First-principles data

formula; case; method; remark; ΔE_rxn per atom removed (overall reaction) [eV]
(100) surface of β-ZrF4 with one ZrF4 unit added; reaction Zr* + 4 F* + 2 HCOOH(g) → ZrF2(HCOO)2(g) + 2 HF(g) at the added Zr atom (originally bonded to 6 F), 1.54 nm² cell; ωB97M-V//r²SCAN+rVV10; r2SCAN+rVV10 missed its lab check on which materials etch; 2.38
fluorinated (-111)-oriented slab of monoclinic HfO2 with 18.3 × 10¹⁴ fluorine atoms per cm²; "reaction Hf* + 4 F* + 4 iPrOH(g) → Hf vacancy + Hf(OiPr)4(g) + 4 HF(g) at a top Hf atom (originally bonded to 6 F; already out on the surface, 6.3 Å from its lattice site), in a rebuilt form of the surface, 1.31 nm² cell"; rev-vdW-DF2//r²SCAN+rVV10; "r2SCAN+rVV10 missed its lab check on which materials etch; the surface has many rebuilt forms, and lower ones may exist; the surface is metastable, as it has a lower form"; 3.69